Calculated properties

With r2SCAN+rVV10, we obtain for a shorted Hf0.5Zr0.5O2 FeCAP (Pca21 phase, (001) orientation) with RuAl(110) on both sides (8 cation planes thick, ordered alloy, CsCl-type RuAl strained to fit the film, abrupt single-domain model, polarization counted from cubic fluorite, with 1/2 H added for each outermost cation at its top interface) (remark: not checked against measurements; such voltages were far off in lab checks, mostly with the wrong sign) a Vbi at D = 0 (top electron barrier minus bottom) of 0.02 V.